First-principles data

monoclinic Fe4OF7 (Cm) | r2SCAN+U | net magnetic moment μ: 0.58 μ_B/atom
BaLa2In6 (P6/mmm) | r2SCAN | C11: 102 GPa | C12: 28.1 GPa | C13: 35.5 GPa | C33: 43.8 GPa | C44: 39.7 GPa
ZnCoCr4O8 (F-43m) | r2SCAN+U | effective mass of electrons: 1.90 m₀
rhombohedral U3Li3S8 (R-3m) | r2SCAN | net magnetic moment μ: 0.36 μ_B/atom
triclinic C20H18N4O4 (P-1) | r2SCAN+rVV10 | occupation n_2p per C atom: 2.7 | occupied C 2p band center relative to the valence band maximum: -5.31 eV | occupation n_1s per H atom: 0.7 | occupied H 1s band center relative to the valence band maximum: -5.70 eV | occupation n_2p per O atom: 4.3 | occupied O 2p band center relative to the valence band maximum: -4.36 eV
Pb2PoS (R-3m) | r2SCAN+rVV10 | E_form: -0.46 eV atom⁻¹
tetragonal Ni3MgCa2Ge4 (P-4m2) | r2SCAN | E_form: -0.48 eV atom⁻¹
orthorhombic CrSI (Pmmn) | r2SCAN+rVV10 | site-resolved magnetic moment (Cr): 2.80 μB | site-resolved magnetic moment (S): -0.11 μB
cubic RuCrV2 (Fm-3m), 99Ru Mössbauer spectrum | r2SCAN | ruthenium isomer shift referenced to metallic ruthenium: 0.25 mm/s | Ru quadrupole coupling constant: 0.00 mm/s
Ru3Ga2Ge (Cmmm) | r2SCAN | Fermi-level DOS projected onto Ru 4d orbitals (per eV per Ru atom): 1.19 | Fermi-level DOS projected onto Ga 4s orbitals (per eV per Ga atom): 0.034 | Fermi-level DOS projected onto Ga 4p orbitals (per eV per Ga atom): 0.11 | Fermi-level DOS projected onto Ge 4s orbitals (per eV per Ge atom): 0.033 | Fermi-level DOS projected onto Ge 4p orbitals (per eV per Ge atom): 0.11
Ba3Cu2Zn2Sb4 (P-3m1), 121Sb Mössbauer spectrum | r2SCAN+rVV10 | average Mössbauer isomer shift (IS) referenced to InSb: 1.38 mm/s
hexagonal PdAs (P63/mmc) | r2SCAN | occupation n_4d per Pd atom: 9.1 | occupied Pd 4d band center relative to the Fermi level: -3.70 eV | occupation n_4s per As atom: 1.7 | occupied As 4s band center relative to the Fermi level: -11.36 eV | occupation n_4p per As atom: 3.4 | occupied As 4p band center relative to the Fermi level: -3.89 eV
C16H14IN3O2 (P1) | r2SCAN+rVV10 | C24: -0.8 GPa | C25: -0.5 GPa | C26: 0.0 GPa | C34: 3.2 GPa | C35: 8.2 GPa | C36: 0.5 GPa
orthorhombic UPd3Fr2S6 (Fmmm) | r2SCAN+rVV10 | mean atoms-in-molecules (AIM) charge on Fr: 0.85 e | mean atoms-in-molecules (AIM) charge on Pd: 0.28 e | mean atoms-in-molecules (AIM) charge on U: 2.07 e | mean atoms-in-molecules (AIM) charge on S: -0.77 e
monoclinic TaP4 (C2/c) | HSE06 | calculated energy gap including spin-orbit interaction: 0.00 eV
K2NaPuF8 (I4/mmm) | r2SCAN | E above hull: 16 meV per atom | cohesive energy (E_coh): 4.39 eV atom⁻¹ | volumetric mass density: 4.44 g/cm3 | ΔEf with SOC: -3.326 eV atom⁻¹
CoNiRhPt (I-4m2) | r2SCAN | unscreened free-electron (Drude) plasma energy: 6.78 eV | −Re(ε)/Im(ε) at a wavelength of 633 nm: 0.54 | solar absorptance of an opaque sample: 28 % | T_vis of a 10 nm film: 15 % | hyperbolic spectral bandwidth Δ(ħω): 0.00 eV | absorptive part ε2 of the interband dielectric function averaged from 800 to 2500 nm: 38
cubic Ga3Ge (Fm-3m) | r2SCAN | real dielectric function ε1(633 nm): -67 | imaginary permittivity ε″ at 633 nm: 23
Cu2SnI4 (C2/m) | r2SCAN+rVV10 | EFG Vzz (Cu): 7.48 ×10²¹ V/m² | copper electric field gradient (EFG) asymmetry parameter: 0.05 | magnitude of the Cu quadrupole coupling constant: 39.8 MHz | max. NQR freq. (Cu): 19.9 MHz | EFG Vzz (Sn): 1.22 ×10²¹ V/m² | tin electric field gradient (EFG) asymmetry parameter: 0.11
Ta2V3Mn (P63/mmc) | r2SCAN | CIELAB lightness: 83 | a* (CIELAB colour): -1 | b* coordinate in CIELAB colour space: 0.00 | C* value in CIELAB color space: 1
rhombohedral HoLiS2 (R-3m) | r2SCAN | bulk-to-shear modulus ratio: 1.62 | P-wave velocity VP: 4.44 km s⁻¹ | shear sound velocity: 2.58 km s⁻¹ | average acoustic velocity: 2.86 km s⁻¹ | characteristic Debye temperature Θ: 313 K | minimum lattice thermal conductivity: 0.72 W m-1 K-1
triclinic TiK2RbBr6 (P1) | r2SCAN+U+rVV10 | E above hull: 50 meV per atom | volumetric mass density: 3.21 g/cm3
Y2CuZn3Al4 (P-4m2) | r2SCAN | reflectance (λ = 450 nm): 54 % | reflectance (λ = 550 nm): 54 % | reflectance (λ = 633 nm): 52 % | reflectance (λ = 650 nm): 52 %
rhombohedral ZnTl3Rb3Cl8 (R-3m) | r2SCAN+rVV10 | EFG Vzz (Rb): 4.58 ×10²¹ V/m² | rubidium electric field gradient (EFG) asymmetry parameter: 0.57 | magnitude of the Rb quadrupole coupling constant: 14.8 MHz | max. NQR freq. (Rb): 7.78 MHz | EFG Vzz (Tl): 8.37 ×10²¹ V/m² | thallium electric field gradient (EFG) asymmetry parameter: 0.57